Calculations on FePd₁₃ (C2/m, No. 12) with r2SCAN yield a Fe–Pd nearest-neighbor distance of 2.58 angstrom and a first-neighbor distance r(Pd–Pd) of 2.60 angstrom. Calculations on HoGa₃ (P6₃/mmc, No. 194) with r2SCAN yield a first-neighbor distance r(Ga–Ga) of 2.61 angstrom and a Ho–Ga nearest-neighbor distance of 2.95 angstrom. Calculations on Y₆SbS₅ (C2/m, No. 12) with r2SCAN yield an Y–S nearest-neighbor distance of 2.70 angstrom and an Y–Sb nearest-neighbor distance of 2.96 angstrom. With r2SCAN, we obtain for Co₂Ir₃ (R-3m, No. 166) a Co–Ir nearest-neighbor distance of 2.58 angstrom. Calculations on Ni₃TiSn₂(PO₄)₆ (R3, No. 146) with r2SCAN+U yield a P–O nearest-neighbor distance of 1.48 angstrom, a Ti–O nearest-neighbor distance of 1.84 angstrom, a Ni–O nearest-neighbor distance of 1.95 angstrom and a Sn–O nearest-neighbor distance of 2.07 angstrom. With r2SCAN+rVV10, we obtain for C₂₈H₂₄N₂O₄S₄ (P-1, No. 2) a C–H nearest-neighbor distance of 1.08 angstrom, a C–O nearest-neighbor distance of 1.21 angstrom, a first-neighbor distance r(C–C) of 1.37 angstrom, a C–N nearest-neighbor distance of 1.40 angstrom and a C–S nearest-neighbor distance of 1.70 angstrom. Calculations on MgRuSi2 (Cmcm) with r2SCAN yield a Ru–Si nearest-neighbor distance of 2.47 angstrom and a Mg–Ru nearest-neighbor distance of 2.60 angstrom. With r2SCAN, we obtain for BaZn₂Ga₂ (I4/mmm, No. 139) a Zn–Ga nearest-neighbor distance of 2.63 angstrom and a Ba–Ga nearest-neighbor distance of 3.45 angstrom. Calculations on Ce₂YTiN₅ (Cmc2₁, No. 36) with r2SCAN yield a Ti–N nearest-neighbor distance of 1.88 angstrom, a Ce–N nearest-neighbor distance of 2.21 angstrom and an Y–N nearest-neighbor distance of 2.29 angstrom. With r2SCAN, we obtain for ThPu₂N₄ (Cmcm, No. 63) a Pu–N nearest-neighbor distance of 2.21 angstrom and a Th–N nearest-neighbor distance of 2.39 angstrom. Calculations on Rb2CePaSe4 (P2/m) with r2SCAN+rVV10 yield a Pa–Se nearest-neighbor distance of 2.94 angstrom, a Ce–Se nearest-neighbor distance of 3.00 angstrom and a Rb–Se nearest-neighbor distance of 3.40 angstrom. Calculations on KGaTe₂ (C2/c, No. 15) with r2SCAN+rVV10 yield a Ga–Te nearest-neighbor distance of 2.61 angstrom and a K–Te nearest-neighbor distance of 3.47 angstrom. With r2SCAN, we obtain for RbSrH2F (P4/mmm) a Sr–F nearest-neighbor distance of 2.36 angstrom, a Sr–H nearest-neighbor distance of 2.40 angstrom and a Rb–H nearest-neighbor distance of 3.36 angstrom. With r2SCAN, we obtain for Ti₂PdPt (Cmmm, No. 65) a Ti–Pd nearest-neighbor distance of 2.78 angstrom and a Ti–Pt nearest-neighbor distance of 2.78 angstrom. Calculations on NiPu₂O₈ (C2/m, No. 12) with r2SCAN+U yield a Pu–O nearest-neighbor distance of 1.84 angstrom and a Ni–O nearest-neighbor distance of 1.97 angstrom. Calculations on Y₇Ni₂Zn (P4/mbm, No. 127) with r2SCAN yield an Y–Ni nearest-neighbor distance of 2.78 angstrom and an Y–Zn nearest-neighbor distance of 3.12 angstrom. With r2SCAN+rVV10, we obtain for CsGdSe4 (P4/nbm) a first-neighbor distance r(Se–Se) of 2.40 angstrom, a Gd–Se nearest-neighbor distance of 3.00 angstrom and a Cs–Se nearest-neighbor distance of 3.68 angstrom. Calculations on Y₄Rh₇As₆ (Im-3m, No. 229) with r2SCAN yield a Rh–As nearest-neighbor distance of 2.57 angstrom and an Y–Rh nearest-neighbor distance of 2.96 angstrom. Calculations on Na₆ZnGe₂ (C2/m, No. 12) with r2SCAN yield a Zn–Ge nearest-neighbor distance of 2.38 angstrom, a Na–Ge nearest-neighbor distance of 2.98 angstrom and a Na–Zn nearest-neighbor distance of 3.02 angstrom. Calculations on Mg5Ga3 (Cmmm) with r2SCAN yield a Mg–Ga nearest-neighbor distance of 2.80 angstrom. Calculations on Hf₆Rh₇Ga₁₆ (Fm-3m, No. 225) with r2SCAN yield a Rh–Ga nearest-neighbor distance of 2.51 angstrom and a Hf–Ga nearest-neighbor distance of 2.73 angstrom. Calculations on Li₂UNpN₄ (I-4m2, No. 119) with r2SCAN yield a U–N nearest-neighbor distance of 2.20 angstrom, a Li–N nearest-neighbor distance of 2.22 angstrom and a Np–N nearest-neighbor distance of 2.26 angstrom. With r2SCAN, we obtain for Ce2YN3 (Immm) an Y–N nearest-neighbor distance of 2.49 angstrom and a Ce–N nearest-neighbor distance of 2.51 angstrom. With r2SCAN, we obtain for CeMgPd (P-62m, No. 189) a Mg–Pd nearest-neighbor distance of 2.73 angstrom and a Ce–Pd nearest-neighbor distance of 3.08 angstrom.